First-principles data

r2SCAN predicts that O4SiTi [P-421m, no. 113] has an effective mass of electrons of 2.28 m_0. HSE06 predicts that the (100) facet of Cu2GeSe2Te [Imm2, no. 44] (8.1 Å film) (remark: doubtful: this k-mesh is coarse for a metal) has an ionization potential (IP) of 5.41 eV. HSE06 gives As2Co2Mg [Fmmm, no. 69] a calculated band gap of 0.00 eV. PBEsol predicts that WMo3C4 [Pmn21] has a compression modulus of 382 GPa.